Formula	Space group	System	Theory	Remark	Result
WAl<sub>5</sub>	P6<sub>3</sub>22	Ti-on-Al substitution (site 1 of 3), 1/40 substitution	r2SCAN meta-GGA	-	density of states within about 0.4 eV of the Fermi energy 0.218 states/eV per atom
InGa<sub>2</sub>As<sub>3</sub>	C2	-	DFT (PBEsol)	-	mean atomic volume 24.4 A^3/atom
Sc3PdGa2	P4/mmm	-	r2SCAN+D3(BJ)	-	computed band gap E<sub>g</sub> 0.00 eV
In<sub>4</sub>Ga<sub>2</sub>N<sub>5</sub>As	P1	neutral interstitial Ga, 24-atom simulation cell	BEEF-vdW	doubtful: a label or description may not fit the structure that was computed	density of states within about 0.4 eV of the Fermi energy 0.159 states/eV per atom
SrZn<sub>3</sub>Sb<sub>3</sub>	R-3	Pb-on-Sb substitution, 1/12 substitution	r2SCAN meta-GGA	-	lattice parameter a 7.536 Å; c 24.13 Å; average distance from the dopant site to its 4 nearest neighbors 2.854 Å; ΔV/V (per-atom volumes) 0.207 %
BaMn<sub>2</sub>Ge<sub>2</sub>	I4/mmm	-	PBEsol+DMFT	-	maximum long-time d-shell magnetic moment in the paramagnetic phase 2.480 μB; maximum short-time (τ = 0) d-shell moment 2.958 μB
MnPt<sub>2</sub>Al	-	(110) thin film, ca. 12 Å thick, outermost aluminum exchanged for indium	r2SCAN meta-GGA	-	density of states within about 0.2 eV of the Fermi energy 0.324 states/eV per atom; spin polarisation in the vicinity of the Fermi level -4.48 %; maximum atom-resolved spin moment 4.411 μB
Cu4As	I4/m	(110) surface, 4.1 Å film	WC	-	density of states within about 0.2 eV of the Fermi energy 0.566 states/eV per atom
PtTe	R-3m	Sn-on-Pt substitution, dopant: Sn, 7.14%	OFR2	-	density of states within about 0.4 eV of the Fermi energy 0.472 states/eV per atom
Sr<sub>2</sub>Au<sub>3</sub>ZnGa<sub>4</sub>	P-4m2	neutral Sr monovacancy, supercell size: 40 atoms, reference: pure elements	HSE06 hybrid DFT	doubtful: it includes the strain energy of another functional's geometry	formation enthalpy 3.37 eV
AgCu<sub>4</sub>Al<sub>3</sub>	Pmma	Cd-on-Ag substitution, 1/4 substitution	BEEF-vdW	-	density of states within about 0.4 eV of the Fermi energy 0.237 states/eV per atom
3R-LaCuO<sub>2</sub>	-	Se-on-Cu substitution, 1/8 substitution	r2SCAN meta-GGA	doubtful: the result may have an error that comes from the set-up or the analysis	maximum atom-resolved spin moment 0.243 μB
ScAu<sub>2</sub>Zn(110) slab	Fm-3m	6.9 Å thick	HISS	doubtful: it includes the strain energy of another functional's geometry	surface energy per unit area 1.14 J/m^2
SrO<sub>4</sub>Cl<sub>2</sub>	-	neutral O monovacancy in a sheet, 28-atom simulation cell	MS0	doubtful	ionisation energy 5.43 eV
Fe<sub>2</sub>PtPdNi<sub>2</sub>(101) slab	P4/mmm	5.1 Å thick	DFT-LDA	-	WF 4.81 eV
Ba<sub>2</sub>ZrTiO<sub>6</sub>	Fm-3m	-	DFT (PBEsol)	-	formation energy -3.34 eV/atom
Y<sub>3</sub>RhPd<sub>2</sub>InSn<sub>2</sub>	Amm2	-	DFT (PBEsol)	-	formation energy -0.94 eV/atom
ZrRhZnIn	F-43m	Ta-on-Zr substitution, 1/8 substitution	r2SCAN+SOC	-	substitution energy E<sub>sub</sub> 1.11 eV
KRhSe<sub>2</sub>(10-10) slab	P-3m1	9.9 Å thick	r2SCAN meta-GGA	-	electron affinity 3.72 eV
BiRhBr6	-	sheet	DFT (PBEsol)	-	computed max. energy gap near E<sub>F</sub> 1.575 eV; computed E<sub>LUMO</sub> − E<sub>HOMO</sub> 1.575 eV
Hf<sub>3</sub>Fe<sub>2</sub>Cu	P4/mmm	neutral Cu on the Fe site, 24-atom simulation cell	DFT (PBEsol)	doubtful	total spin magnetic moment of the cell 0.394 μB
alpha-molybdic anhydride	-	Fe-on-Mo substitution, dopant: Fe, 25%	PBEsol+DMFT	-	maximum long-time d-shell magnetic moment in the paramagnetic phase 1.547 μB; maximum short-time (τ = 0) d-shell moment 2.252 μB
Ag<sub>2</sub>In<sub>3</sub>Sn<sub>2</sub>(110) slab	C2/m	8.4 Å thick	HSEsol+SOC	doubtful: it includes the strain energy of another functional's geometry	surface energy per unit area 0.41 J/m^2
In6Se3S5	R3m	Pb substituting for In (next to 4 S), 1 in 12	HSE06 hybrid DFT	-	substitution energy E<sub>sub</sub> -0.30 eV
Ti2Nb2C3	C2/m	(001) surface, 10.5 Å film	DFT (PBEsol)	-	WF 3.47 eV
SiSbSe<sub>3</sub>	R-3	2D sheet, 1L nanosheet	SevenNet-0+D3(BJ) (machine-learned potential)	-	formation energy -0.29 eV/atom
Hf<sub>3</sub>Zr<sub>2</sub>S<sub>5</sub>Se<sub>5</sub>	Cm	2D sheet, 2 layers thick	r2SCAN+D3(BJ)	-	electron affinity 5.14 eV
Na2MgSnSe4	I-4	(100) surface, 10.3 Å film	r2SCAN meta-GGA	-	electron affinity 4.11 eV
h-TiAl<sub>2</sub>	-	vanadium-on-Ti substitution, 1/12 substitution	DFT (PBEsol)	-	density of states within about 0.4 eV of the Fermi energy 0.489 states/eV per atom
InGa<sub>3</sub>Al<sub>3</sub>P<sub>7</sub>	R3m	neutral Ga monovacancy (site 2 of 3), 42-atom simulation cell	DFT (PBEsol)	doubtful: it relaxed to a cell whose proportions differ from the given one's by over 8%	total spin magnetic moment of the cell 0.165 μB; maximum atom-resolved spin moment 0.024 μB
Mn<sub>3</sub>Ga<sub>2</sub>Al	P2/m	-	DFT (PBEsol)	-	density of states within about 0.4 eV of the Fermi energy 0.553 states/eV per atom; spin polarisation in the vicinity of the Fermi level -34.47 %; maximum atom-resolved spin moment 2.390 μB
PbCdSn2Se4	P-1	neutral Se vacancy (next to 1 Cd, 2 Pb and 3 Sn), 32-atom cell, from the pure elements	HSE06 hybrid DFT	doubtful: it includes the strain energy of another functional's geometry	formation enthalpy 1.92 eV